Simulation summary

crystal  symmetry  case  functional  remark  net spin magnetization integrated over the cell [μ_B]  highest spin magnetic moment among all atomic sites [μ_B]
MoPO5  P4/n  Sn_P center, sublattice concentration 1/4  r2SCAN meta-GGA  -  3  0.646
tantalum pentoxide  Pmmn  Hf_Ta center, 12.5% Hf-doped  DFT (PBEsol)  doubtful: the moment doesn't fit the electron count, so bands are partly filled on this k-mesh  0.744  0.121
CdZnS2  P3m1  Sb substituting for Cd, 11.1% Sb  DFT (PBEsol)  doubtful: the moment doesn't fit the electron count, so bands are partly filled on this k-mesh  0.748  0.144
galena (PbS)  Fm-3m  neutral S-on-Pb antisite, 32-atom cell  DFT-LDA  -  1.974  0.741
otavite (CdCO3)  R-3c  B substituting for C, 16.7% B  DFT (PBEsol)  doubtful: the moment doesn't fit the electron count, so bands are partly filled on this k-mesh  0.883  0.139
β-cristobalite silica  I-42d  Al_Si center, 1-in-8 doping, with +1% equibiaxial strain parallel to (001)  DFT-LDA  -  1  0.127
ordered Ga0.75Al0.25P0.5As0.5  P1  Pb_Al center, sublattice concentration 1/4  DFT-LDA  doubtful  0.453  0.087
LaYAl2O6  R32  Sn substituting for Al, 1 in 8  optB88-vdW  -  1  0.320
EuPb3Te4 (europium lead telluride)  Pm-3m  Sb_Te center (next to 6 Pb), 25% Sb-doped  DFT (PBE)  doubtful  6.467  6.510
filled skutterudite LaFe4Sb12  -  Ru_Fe center, 25% Ru-doped  DFT (PBEsol)  -  0.581  0.214
ScGaO3 (scandium gallium oxide)  Cm  Cd_Sc center (6-fold site), sublattice concentration 1/6  r2SCAN meta-GGA  -  1  0.226
CaMg2As2 (calcium magnesium arsenide)  P-3m1  Si_As center, sublattice concentration 1/12  HSE06 hybrid DFT  doubtful  0.500  0.070
chalcopyrite BeGeP2  -  B_Be center, sublattice concentration 1/8  DFT (PBEsol)  doubtful  0.466  0.021
CuPt-ordered In0.5Ga0.5As  R3m  V_In^0 center, supercell size: 28 atoms  r2SCAN meta-GGA  doubtful  0.476  0.117
aluminum nitride  -  V_N^0 center, supercell size: 36 atoms  DFT-LDA  doubtful: the moment doesn't fit the electron count, so bands are partly filled on this k-mesh  0.554  0.019
ScInSi2O7  C2  N_O center (site 3 of 4), sublattice concentration 1/21  DFT (PBEsol)  -  1  0.470
ScPb2TaO6 (scandium lead tantalum oxide)  Amm2  In_Pb center, sublattice concentration 1/8  DFT (PBE)  -  1  0.399
ordered MoSe1.75Te0.25  P3m1  Te_Mo^0 center (site 4 of 4), supercell size: 48 atoms  DFT-LDA  -  0.089  0.027
Sr2CaO3 (strontium calcium oxide)  P-3m1  N_O center (next to 3 Ca and 3 Sr), -2.4% (0001) biaxial strain ({111} of the parent cubic lattice), 16.7% N-doped  rSCAN  -  1  0.685
beta-silicon nitride  -  V_Si^0 center, supercell size: 42 atoms  SCAN  -  4  0.744
ordered Ge0.5Si0.5O2  I41md  Bi_Ge center, sublattice concentration 1/6  DFT (PBEsol)  doubtful  0.374  0.093
Al2B3N5  Cm  Zn_Al center (site 1 of 2), sublattice concentration 1/6  DFT (PBEsol)  doubtful  0.484  0.083
ordered Ge0.3Si0.7  Cm  Mg_Si center (site 2 of 7), sublattice concentration 1/21  DFT (PBE)  doubtful: the moment doesn't fit the electron count, so bands are partly filled on this k-mesh  0.874  0.043
Cd4SSe3  P3m1  Bi substituting for Se (site 2 of 3), 1 in 12  PBE+D3(BJ)  doubtful: the moment doesn't fit the electron count, so bands are partly filled on this k-mesh  0.604  0.123
La2YAlO6 (lanthanum yttrium aluminum oxide)  R-3  N_O center, 16.7% N-doped  DFT (PBE)  -  1  0.596
ordered W0.5Mo0.5STe  P-6m2  V_S^0 center, supercell size: 24 atoms  DFT (PBE)  -  0.000  0.000
α-NaFeO2-type potassium bismuth sulfide  -  Bi_S^0 center, supercell size: 28 atoms  r2SCAN meta-GGA  -  1  0.246
ordered SnGe1.5Si0.5N4  Pm  V_N^0 center (site 7 of 8), supercell size: 28 atoms  DFT (PBE)  doubtful  0.297  0.075
ordered CoGe0.5Si0.5  P21  V_Si^0 center (next to 7 Co, 5 Ge and 1 Si), supercell size: 32 atoms  DFT (PBEsol)  doubtful: the moment doesn't fit the electron count, so bands are partly filled on this k-mesh  3.466  0.345
ordered Cd0.6Hg0.2Zn0.2Se  P1  Bi_Se center (site 4 of 6), sublattice concentration 1/20  r2SCAN+D4  doubtful  0.333  0.051
In2GaN3 (indium gallium nitride)  P3m1  Cd_In center (site 1 of 4), 6.25% Cd-doped  PBE+D3  doubtful: a missing or small moment may come from starting with too little spin, or none  0.000  0.000
ordered Mg0.5Cd0.5Ga2O4  F-43m  Cd_Ga^0 center, supercell size: 28 atoms  DFT (PBEsol)  doubtful: the moment doesn't fit the electron count, so bands are partly filled on this k-mesh  0.764  0.109